First-principles data

Calculations on CsPdBr₃(010) (C2/m) (film thickness 5.4 Å) with HSE06 yield a calculated Eg (direct) of 3.079 eV. With optB88-vdW, we obtain for a neutral nickel vacancy defect (VNi) in RuNi₄ (I4/m) (in the ruthenium-rich limit, using a cell of 30 atoms) (remark: doubtful: it includes the strain energy of another functional's geometry) a formation energy of 1.53 eV. Calculations on a neutral In-on-Al antisite (site 2 of 2) in In2Ga3Al2Sb7 (Imm2) (28-atom cell, from the pure elements) with LDA (remark: doubtful: it includes the strain energy of another functional's geometry) yield a formation energy of 0.07 eV. With PBEsol, we obtain for In₄GaP₃As₂(100) (Imm2) (film thickness 8.3 Å) a surface energy per unit area of 0.61 J m-2. Calculations on Ga₃PAs₂ (C222₁) with HSE06 yield a calculated largest Eg near the Fermi energy of 1.824 eV and a calculated HOMO-LUMO gap of 1.824 eV. With r2SCAN+D3(BJ), we obtain for PdCuZnAl (P4mm) a formation energy of -0.48 eV per atom. With HSE06, we obtain for a neutral Al vacancy (next to 4 Sb) in Ga2Al3As3Sb2 (Imm2) (30-atom cell) a calculated largest Eg near the Fermi energy of 0.673 eV and a calculated HOMO-LUMO gap of 0.000 eV. Calculations on Ta₅Nb₆Pd (Immm) with HSE06 (remark: doubtful: it includes the strain energy of another functional's geometry) yield a formation energy of -0.07 eV per atom. Calculations on the (001) surface of Mn6Co5Pt (Immm) (12.1 Å film) with HSE06 yield a calculated band-gap energy of 0.00 eV. With PET-OMat-S (machine-learned potential), we obtain for Zr₅TiIr₂ (P4̄m2) a volume of 19.3 Å³/atom. Calculations on In₈P₂SnAs₅ (P2) (intermediate defect pair) with LDA (remark: doubtful: it includes the strain energy of another functional's geometry) yield an energy change ΔE on forming the pair from isolated defects of -0.048 eV. Calculations on In substituting for Au in Ni2AuSn4 (R-3m) (1 in 4) with r²SCAN (remark: doubtful) yield an energy of substitution of 0.54 eV. With r²SCAN, we obtain for a 2D sheet of Hf₃ZrSe₆Te₂ (Cm) (1 ML) an electron affinity (EA) of 4.92 eV. Calculations on copper-site tantalum (TaCu) in Ba₂CuO₃ (Immm) (substitution level 1/5) with r²SCAN yield an energy of substitution of -3.91 eV. Calculations on Pd₅CuGa₆(010) (Cmmm) (film thickness 13.0 Å) with r2SCAN+D3(BJ) yield a density of states within about 0.2 eV of the Fermi energy of 0.313 states/eV per atom. Calculations on Cs₂NaMnH₆ (P3̄m1) with sX-LDA (remark: doubtful: the k-points may have missed a band edge, or a crossing of bands) yield a calculated band-gap energy of 1.46 eV.